Computed values

Ru(0001) surface with a 1/4 ML p(2×2) oxygen adlayer in hcp hollow sites, surface Ru atom (bonded to O and 9 Ru, and to 2 C and W of the adsorbate; 0.9 Å below the adsorbate-free surface's top heavy atom; one of 3 alike) beside intact adsorbed W(CO)6, adsorption density 0.99 nm⁻²
functional: r2SCAN on r2SCAN+rVV10 geometries
remark: at best metastable, as a reacted form is lower
ground-state QTAIM charge of Ru: 0.33 e
Bader charge on Ru in the core-hole state, including the charge of the hole: 0.01 e